Crystal, Space group, Case, Method, Remark, Result
Al4CN2O, I-42m, "phosphorus on the carbon site, 1 out of 5", PBEsol, doubtful, net spin moment of the cell 0.098 μB; largest spin moment on one atom 0.001 μB
SrV2P4O14, P-1, "chlorine on the oxygen site (site 5 of 7), 1 out of 28", PBEsol, doubtful: two programs disagree under PBEsol, net spin moment of the cell 9 μB
high-pressure clinoenstatite (MgSiO3), C2/c, "Fe substituting for Si, 12.5% Fe", optPBE-vdW, -, net spin moment of the cell 3.999 μB; largest spin moment on one atom 3.028 μB
ScMnFe2C (scandium manganese iron carbide), P4/mmm, "silicon on the carbon site, 1 out of 8", PBEsol, doubtful: the differences between the cells may be largely numerical noise or rounding, net spin moment of the cell 0.007 μB
Cs2PbF6 (cesium lead fluoride), P-3m1, "neutral cesium vacancy defect, 27-atom supercell", r2SCAN, -, net spin moment of the cell 1 μB; largest spin moment on one atom 0.110 μB
Sr3CaFe4O12 (strontium calcium iron oxide), Amm2, "potassium on the strontium site (site 3 of 3), 1 out of 6", r2SCAN, doubtful, net spin moment of the cell 30.06 μB
SiO2, I41/amd, "nitrogen on the oxygen site (site 1 of 3), doped with 3.12% nitrogen", PBEsol, -, net spin moment of the cell 1 μB; largest spin moment on one atom 0.551 μB
1T-SnS2, -, "boron on the tin site, 1 out of 9", rVV10, -, net spin moment of the cell 0.999 μB; largest spin moment on one atom 0.227 μB
HfSn3S4Se4, P3m1, "neutral S vacancy (site 1 of 4), 36-atom cell", r²SCAN+D3(BJ), "doubtful: the moment doesn't fit the electron count, so bands are partly filled on this k-mesh", net spin moment of the cell 1.339 μB; largest spin moment on one atom 0.277 μB
Mn3Al9Si, P63/mmc, "Cr substituting for Mn, 1 in 6", SOGGA, "doubtful: the moment doesn't fit the electron count, so bands are partly filled on this k-mesh", net spin moment of the cell 3.488 μB; largest spin moment on one atom 1.085 μB
Cs3Li2Br5 (cesium lithium bromide), Imm2, "neutral bromine vacancy defect (14-fold site), 30-atom supercell", PBEsol, -, net spin moment of the cell 0.907 μB; largest spin moment on one atom 0.048 μB
Cr5Te6Se2, C2/m, "Mn substituting for Cr (next to 1 Cr, 1 Se and 5 Te), 1 in 10", HSE06, -, net spin moment of the cell 29.45 μB; largest spin moment on one atom 4.024 μB